HfCl4 on clean α-Al2O3(0001), associative (non-dissociative) adsorption at 0.73 nm⁻²
functional: r2SCAN+rVV10
remark: at best metastable, as a reacted form is lower in r2SCAN+rVV10
q_ads (Bader, net): -0.34 e
adsorption-induced change in vacuum level, ΔE_vac: 0.53 eV